Calculated properties

compound & symmetry & case & functional & E_C − E_D for Zr (HSE06) [eV] & acceptor transition level of the defect above the valence band maximum (HSE06) [eV] & ionisation energy of the defect's deepest level with respect to the nearer band edge (HSE06) [eV] \\
\hline
SnAs2O5 & Pbcn & Zr on As's site & the study of a defect in HSE06 (with r2SCAN's lattice and size correction) & 0.64 & 1.46 & 0.64 \\